Calculated properties

Formula; Space group; System; Functional; Result; measured
B4Ta2V(114) surface; Immm, orthorhombic; -; DFT (r2SCAN); specific surface energy 3.10 J/m2; -
ordered Ge0.5Si0.5S2; I-4, tetragonal; interstitial C; DFT (r2SCAN); net cell magnetic moment change ΔM for one added C atom 0.00 Bohr magnetons; -
B; Pnnm; -; DFT (r2SCAN); "density 2.57 g/cm^3; energy above the convex hull of competing phases 29 meV per atom; cohesive energy Ec 6.16 eV/atom"; "density = 2.52 g/cm³ (γ (orthorhombic)); B (β-rhombohedral, R-3m): cohesive energy = 137 kcal/mol, or 5.94 eV per atom (heat of sublimation at 298 K)"
Al2O6Se(101) surface; Pnnm, orthorhombic; -; DFT (r2SCAN); specific surface energy 1.02 J/m2; -
GaGeTi; Cmcm, orthorhombic; neutral vacancy on the Ti sublattice; DFT (r2SCAN); change in total supercell magnetisation on introducing a vacancy 0.00 Bohr magnetons; -
TiNbOs; Cmcm; (001) surface; DFT (r2SCAN); specific surface energy 2.70 J/m2; -
BaF4Zn(010) surface; Cmc2_1, orthorhombic; -; r²SCAN+rVV10; "EA (semi-local DFT) 2.31 eV; semilocal ionization energy 7.69 eV"; -
Al2C; P6_3/mmc, hexagonal; -; the study of doping limits (r²SCAN, against HSE06's band edges); "upper limit of the Fermi level under n-type doping, measured down from the CBM -1.22 eV; p-type doping limit above the VBM -0.08 eV"; -
Al3Ba12Co5O30Sm4; P1, triclinic; -; DFT (r2SCAN); "density 6.25 g/cm^3; energy above the convex hull of competing phases -4 meV per atom"; -
B3InO6; C2, monoclinic; -; DD-RSH-CAM with spin-orbit coupling; calculated bandgap 7.91 eV; -
GeHg2Se4; I-4, tetragonal; neutral vacancy on the Se sublattice, Se-rich regime; r²SCAN+rVV10; E_form 1.61 eV; -
Gd2WO6; P212121; interstitial F; DFT (r2SCAN); "F binding energy (one added atom) 0.87 eV; relaxation volume of one F interstitial 7.8 Å³; net cell magnetic moment change ΔM for one added F atom 1 Bohr magnetons"; -